Computed values

When the loss of one H atom from adsorbed HCHO to the Mo(110) surface, leaving HCO* and H*, at a CH2CHCH2 precoverage of 2.7 per nm² (1.12 nm² cell) is calculated with rev-vdW-DF2 (remark: this method missed its lab check on clean surfaces' barriers; any barrier to entering the layer is left out), the energy of the transition state relative to the gas-phase reactant is -1.74 eV.

We ran r²SCAN+rVV10 on polar Pca2₁ ZrO2 with cation-site V and anion-site N fractions of 6.25% and 3.12% respectively (stress-free, one quasi-random Zr30V2O62N2 cell, uniform polarization reversal with oxygen crossing the cation planes, through Pbcm) (remark: not checked against measurements) and found that its switching barrier is 121.0 meV per formula unit, its energy of the reversed state relative to the start, with the dopants left in place is 0.2 meV per formula unit and its spontaneous polarization (half the charge switched along c) is 71.8 μC/cm².

When the magnesium–vacancy complex (Mg_B–V_N) in h-boron nitride (at the measured lattice, charge -2, atom: N with 2 B at 1.38 Å and 1 Mg at 1.92 Å, 1.9 Å from the defect) is calculated with r2SCAN meta-GGA (remark: the vacancy's electrons may be shared out unevenly), the Bader charge of N (ground state) is -2.20 e and the change in the Bader charge of N (from the perfect crystal) is 0.02 e.

When an O atom (bonded to 1 In and 2 Ga; 3.40 Å from the defect) at an O vacancy holding one H (charge -1; as H on metal; the missing O was bonded to 1 In, 2 Ga and 1 Zn; nearest metals In at 1.6 Å, Ga at 2.0 Å, Ga at 2.1 Å, Zn at 2.7 Å and Ga at 3.5 Å) in a-InGaZnO (In:Ga:Zn = 2:3:1) is calculated with r2SCAN meta-GGA (remark: not checked against measurements; a learned potential made the glass; it may ionize in a larger cell; metals trap two of the electrons, and in HSE06 such forms are almost never as stable as charge +1; without the cell's charged background, about 0.2 eV higher per unit of positive charge; with the core hole its sign may differ), the initial-state O 1s binding-energy shift (relative to its element's mean in the defect-free film) is -0.32 eV and the initial-state O 1s binding-energy shift (relative to the same atom without the defect) is -0.25 eV.

When the band of the antisymmetric deformation of CH3 bonded to Si (4 modes per cell) at the reacting site after the step O-H* + SiMe3(NEt2) → O-SiMe2(NEt2)* + CH4 on amorphous SiO2 with 4.1 OH per nm² (1.5 nm² cell) is calculated with DFT (PBEsol) (remark: such values missed their lab check in r2SCAN+rVV10; one small patch, and a learned potential made the glass; the product may have lower forms), the harmonic wavenumber (intensity-weighted mean) is 1377 cm-1.

When germanium-site yttrium (Y_Ge) in rutile germanium dioxide (charge 0, spin 1/2, about Cs symmetry, nucleus: O with 3 Ge at 1.87 to 1.92 Å, 2.52 Å from the atom with the most spin, mean of 2 alike) is calculated with r²SCAN on HSE06 geometries, the quadrupole coupling eQVzz/h of ¹⁷O is 7.08 MHz and the net spin on the atom (in its Voronoi cell) is 0.045 electrons.

When a polar tetragonal (P4mm) BaTiO3(001) slab between the (001) faces of two short-circuited chromium electrodes (16 cation planes thick, ending in TiO2 below and BaO above, bcc Cr strained to fit the film, abrupt single-domain model, polarized away from the top interface, reached by spontaneous reversal from the opposite polarity, planes counted from the interface that the polarization points away from) is calculated with r²SCAN+rVV10 (remark: not checked against measurements), the mean cation Bader charge in cation plane 7 is 1.56 e, the mean cation Bader charge in cation plane 8 is 2.28 e, the mean cation Bader charge in cation plane 9 is 1.56 e, the mean cation Bader charge in cation plane 10 is 2.28 e, the mean cation Bader charge in cation plane 11 is 1.56 e and the mean cation Bader charge in cation plane 12 is 2.28 e.

We ran r2SCAN meta-GGA on N on O's site next to S on O's site in monoclinic HfO2 (P21/c) (charge +1, at a 3-fold site of O, C1 symmetry, atom: the defect's N, with 1 S, 3 Hf and 1 O as neighbours) and found that its on-site force constant (stiffest axis, with all other atoms held) is 31.6 eV/Å², its on-site force constant (middle axis, with all other atoms held) is 18.0 eV/Å² and its on-site force constant (softest axis, with all other atoms held) is 10.5 eV/Å².

We ran r²SCAN on HSE06 geometries on the platinum–sulfur complex (Pt_Si–S_Si) in diamond cubic silicon (Fd-3m) (charge -1, spin 1/2, about Cs symmetry, nucleus: Pt with 4 Si at 2.35 to 2.79 Å and 1 S at 2.40 Å, part of the defect and with the most spin) (remark: this charge is never the stable one) and found that its net spin on the atom (in its Voronoi cell) is 0.217 electrons.

We ran r²SCAN ΔSCF on r²SCAN+rVV10 geometries on a C atom (in a molecule with no bond to the surface; bonded to N and 3 C) of intact adsorbed Ta(NtBu)(NEt2)3 on β-Si3N4(0001) slab terminated by 6.0 NH2 and 6.0 NH per square nanometer of surface (coverage 0.67 per nm²) (remark: not checked against measurements) and found that its core-level C 1s binding-energy shift (relative to C bonded to N and 3 C in gaseous Ta(NtBu)(NEt2)3) is -0.74 eV, its initial-state part of the C 1s shift (relative to C bonded to N and 3 C in gaseous Ta(NtBu)(NEt2)3) is -0.04 eV and its final-state (screening) part of the C 1s shift (relative to C bonded to N and 3 C in gaseous Ta(NtBu)(NEt2)3) is -0.70 eV.

When the sulfur–silicon complex (S_N–Si_Al) in wurtzite aluminum nitride (charge +1, spin 1/2, about Cs symmetry, nucleus: Al with 4 N at 1.88 to 1.91 Å, 3.17 Å from the atom with the most spin, mean of 2 alike) is calculated with PBEsol on HSE06 geometries, the quadrupole coupling eQVzz/h of ²⁷Al is 2.38 MHz and the net spin on the atom (in its Voronoi cell) is 0.012 electrons.

We ran r2SCAN meta-GGA on S on As's site next to a vacancy of Ga in zinc-blende GaAs (F-43m) (charge -2) and found that its Bader charge of As (one atom 2.8 Å from the defect's centre) is -0.51 e, its Bader charge of As (mean over 2 atoms 2.9 Å from the defect's centre) is -0.52 e, its Bader charge of Ga (mean over 3 atoms 3.0 Å from the defect's centre) is 0.78 e, its Bader charge of Ga (mean over 6 atoms 4.1 Å from the defect's centre) is 0.63 e and its Bader charge of Ga (mean over 3 atoms 5.0 Å from the defect's centre) is 0.63 e.